Calculated properties

With RPBE//rev-vdW-DF2, we obtain for the reaction CF3CHO* → CF3CO* + H* on Ir(111) precovered with 3.9 N per nm² (1.03 nm² cell) (remark: the reactant is unbound in this method, so this means little) an activation barrier from the adsorbed reactant of 0.16 eV.

Calculations on the reaction Ru(cod)(CO)3* → Ru(cod)(CO)2* + CO* on Ru(0001) precovered with 7.5 O per nm² (1.59 nm² cell, cod: 1,5-cyclooctadiene) with RPBE//rev-vdW-DF2 (remark: a ligand is bound by another atom than usual; the barrier may be far too high, as the path may not begin at the reactant's lowest pose) yield an activation barrier from the adsorbed reactant of 0.36 eV.

With r²SCAN+rVV10//rev-vdW-DF2, we obtain for the reaction MoOF4* → MoF4* + O* on Mo(110) precovered with 10.7 CO per nm² (1.12 nm² cell) (remark: the same calculation in rev-vdW-DF2 missed its lab check on clean surfaces' barriers; a ligand has nearly left the adsorbed molecule; the barrier may be far too high, as the path may not begin at the reactant's lowest pose; the saddle has no imaginary mode on a rigid slab) an activation barrier from the adsorbed reactant of 0.62 eV.

With optB88-vdW//rev-vdW-DF2, we obtain for the reaction Al(Me-amd)* → Al* + Me-amd* on Al/Cu-terminated η2-CuAl(001) (axes b < c < a) (Me-amd: N,N'-dimethylacetamidinate) (remark: the same calculation in rev-vdW-DF2 missed its lab check; the barrier may be far too high, as the path may not begin at the reactant's lowest pose; DFT didn't follow the whole path) an activation barrier from the adsorbed reactant of 0.51 eV.

Calculations on the surface reaction CH3CH2CHCH2_ads → CH3CHCHCH2_ads + H_ads on single-crystal Rh(100) with optB88-vdW//rev-vdW-DF2 (remark: the same calculation in rev-vdW-DF2 missed its lab check) yield an activation barrier from the adsorbed reactant of 0.24 eV and an energy of the transition state relative to the gas-phase reactant of -1.28 eV.

With optB88-vdW//rev-vdW-DF2, we obtain for the reaction Ti(N(CH3)2)2Cl2* → Ti(N(CH3)2)Cl2* + N(CH3)2* on Si-terminated C54-TiSi2(111) precovered with 7.3 CH3 per nm² (1.36 nm² cell) (remark: the same calculation in rev-vdW-DF2 missed its lab check on clean surfaces' barriers; the surface itself rearranges; the layer rearranges into a lower form than its reference; an adsorbed state may be short-lived; the layer has a lower arrangement that the search missed; counts from the reactant's rearranged layer; the top may be too high, as its layer is in a higher form than the reactant's; may include a further rebuilding of the surface; a lower path, on which other bonds change too, may exist) an activation barrier from the adsorbed reactant of 3.22 eV.

Calculations on the dissociation of Al(N(CH3)2)F2* into AlF2* and N(CH3)2* on Al-terminated NiAl(100) with optB88-vdW//rev-vdW-DF2 (remark: the same calculation in rev-vdW-DF2 missed its lab check) yield an activation barrier from the adsorbed reactant of 0.86 eV and an energy of the transition state relative to the gas-phase reactant of -2.31 eV.